| compound | case | theory | remark | lower estimate of log10 of the relative uptake rate, Pt(111) vs. SiO2, at T = 150 °C | lower estimate of log10 of the relative uptake rate, Pt(111) vs. SiO2, at T = 250 °C | lower estimate of log10 of the relative uptake rate, Pt(111) vs. SiO2, at T = 350 °C | orders of magnitude by which uptake on Pt(111) is faster than on SiO2 at 150 °C, upper limit | orders of magnitude by which uptake on Pt(111) is faster than on SiO2 at 250 °C, upper limit | orders of magnitude by which uptake on Pt(111) is faster than on SiO2 at 350 °C, upper limit |
|---|---|---|---|---|---|---|---|---|---|
| clean platinum (111) versus OH-terminated amorphous SiO2 (4.1 OH/nm²) | initial uptake of HfCl4 after the inhibitor trimethoxy(propyl)silane (100 Pa; a full layer wherever it stays), p_precursor = 10 Pa | transition-state theory on rev-vdW-DF2//r²SCAN+rVV10 (no better than guessing on published processes) | this method missed its lab check on sticking probabilities; first steps on ideal surfaces, not a film's selectivity; one patch of a glass that a learned potential made; the limits are for a further step that takes 1 s or no time; the slab has a lower form; this approach missed its lab check on selectivity; uptake on Pt(111) is rough | -7.4 | -2.8 | -4.3 | 0.1 | 0.4 | 1.0 |